First-principles data

Within HSE06 with spin-orbit coupling, PbSe in R-3m is found to have an energy gap E_g from HSE06 with spin-orbit interaction of 0.16 eV, an E_inv (HSE06, negative for inverted bands) of -0.18 eV and a topologically nontrivial band gap calculated with HSE06 of 0.16 eV.

Within HSE06 with spin-orbit coupling, LuPtP in F-43m is found to have an energy gap E_g from HSE06 with spin-orbit interaction of 0.30 eV, an E_inv (HSE06, negative for inverted bands) of -0.96 eV and a topologically nontrivial band gap calculated with HSE06 of 0.30 eV.